{"formula": "CuMn2S3", "sg": "Cc", "xc": "r2SCAN", "density [g/cm³]": 3.80, "cohesive energy [eV/atom]": 4.02, "states at Fermi level [per eV per atom]": 0.542}
{"formula": "EuAlO(BO3)", "sg": "P-6", "xc": "r2SCAN", "density [g/cm³]": 5.34, "energy above competing phases [meV/atom]": 66, "cohesive energy [eV/atom]": 6.38}
{"formula": "LiScPd2", "sg": "Fm-3m", "xc": "r2SCAN", "density [g/cm³]": 6.99, "energy above competing phases [meV/atom]": 26, "cohesive energy [eV/atom]": 4.17, "states at Fermi level [per eV per atom]": 0.45}
{"formula": "Mg2NbNi3As3", "sg": "Imm2", "xc": "r2SCAN", "density [g/cm³]": 6.41, "energy above competing phases [meV/atom]": -15, "cohesive energy [eV/atom]": 4.17}
{"formula": "LuHCl", "sg": "R-3m", "xc": "vdW-DF3-opt2", "density [g/cm³]": 6.96, "energy above competing phases [meV/atom]": -50, "states at Fermi level [per eV per atom]": 0.16}
{"formula": "TlCaIBr2", "sg": "Pnma", "xc": "r2SCAN+rVV10", "density [g/cm³]": 5.06, "energy above competing phases [meV/atom]": 31, "cohesive energy [eV/atom]": 3.43}
{"formula": "KCdCl3", "sg": "Pnma", "xc": "r2SCAN+rVV10", "density [g/cm³]": 3.42, "energy above competing phases [meV/atom]": -29, "cohesive energy [eV/atom]": 3.06, "experiment": "density 3.33 g/cm³ (E24)"}
{"formula": "TlAgP2Se6", "sg": "P-31c", "xc": "r2SCAN", "density [g/cm³]": 5.38, "energy above competing phases [meV/atom]": 12, "cohesive energy [eV/atom]": 2.88}
{"formula": "Cs2LiAlCl6", "sg": "Fm-3m", "xc": "r2SCAN+rVV10", "density [g/cm³]": 3.41, "energy above competing phases [meV/atom]": 29, "cohesive energy [eV/atom]": 3.65}
{"formula": "K2NaAlP2", "sg": "Ibam", "xc": "PBE", "density [g/cm³]": 2.04, "energy above competing phases [meV/atom]": -53, "cohesive energy [eV/atom]": 2.77, "experiment": "K2NaAlP2 (phase not stated): density 2.1 g/cm³ (orthorhombic, X-ray density)"}
{"formula": "CrO(SO4)", "sg": "C2/c", "xc": "r2SCAN+U", "density [g/cm³]": 3.50, "states at Fermi level [per eV per atom]": 0.092}
{"formula": "CuInS2", "sg": "Pna2_1", "xc": "PBE", "density [g/cm³]": 4.61, "energy above competing phases [meV/atom]": 6, "cohesive energy [eV/atom]": 3.48, "states at Fermi level [per eV per atom]": 0.003, "experiment": "CuInS2 (chalcopyrite, I-42d): density 4.75 g/cm³"}
{"formula": "Cs2HfF6", "sg": "P-3m1", "xc": "r2SCAN", "density [g/cm³]": 5.27, "energy above competing phases [meV/atom]": -43, "cohesive energy [eV/atom]": 5.17}
{"formula": "LuCuS2", "sg": "Pnma", "xc": "PBE", "density [g/cm³]": 6.28, "energy above competing phases [meV/atom]": 6, "cohesive energy [eV/atom]": 4.79}
{"formula": "Ca2Fe3O7", "sg": "P-1", "xc": "r2SCAN+U", "density [g/cm³]": 4.64, "energy above competing phases [meV/atom]": 46}
{"formula": "BaCu2Se2", "sg": "I4/mmm", "xc": "optB86b-vdW", "density [g/cm³]": 6.61, "energy above competing phases [meV/atom]": 34}
{"formula": "SrCaF4", "sg": "P4/nmm", "xc": "r2SCAN", "density [g/cm³]": 3.95, "energy above competing phases [meV/atom]": 40, "cohesive energy [eV/atom]": 5.43}
{"formula": "ThTi2N4", "sg": "Fd-3m", "xc": "r2SCAN", "density [g/cm³]": 7.00, "energy above competing phases [meV/atom]": 200, "cohesive energy [eV/atom]": 6.48}
{"formula": "Cs2SrBrCl3", "sg": "Pnma", "xc": "r2SCAN", "density [g/cm³]": 3.16, "energy above competing phases [meV/atom]": 12, "cohesive energy [eV/atom]": 3.65}
{"formula": "NaTl2CrF6", "sg": "Fm-3m", "xc": "r2SCAN", "density [g/cm³]": 6.66, "energy above competing phases [meV/atom]": -54, "cohesive energy [eV/atom]": 4.10}
{"formula": "Ba3Bi5O12", "sg": "P1", "xc": "r2SCAN", "density [g/cm³]": 8.10, "cohesive energy [eV/atom]": 4.34, "states at Fermi level [per eV per atom]": 0.128}
{"formula": "LaAuZnGe", "sg": "Cmcm", "xc": "r2SCAN", "density [g/cm³]": 9.00, "energy above competing phases [meV/atom]": 45, "cohesive energy [eV/atom]": 3.89, "states at Fermi level [per eV per atom]": 0.60}
{"formula": "CuCr2S3Cl", "sg": "R-3m", "xc": "PBE", "density [g/cm³]": 3.95, "energy above competing phases [meV/atom]": 49, "cohesive energy [eV/atom]": 3.87}
{"formula": "Gd2CuZn", "sg": "Fm-3m", "xc": "PBE", "density [g/cm³]": 8.12, "energy above competing phases [meV/atom]": 25, "cohesive energy [eV/atom]": 3.27, "states at Fermi level [per eV per atom]": 0.76}